First-principles data

Within HSE06, CoFeC₂N₆H₁₂S₄ (space group #1) is found to have a calculated band gap of 1.7 eV.
Within r2SCAN+rVV10, SiCO₄ (space group #164) is found to have a calculated band gap of 5.8 eV.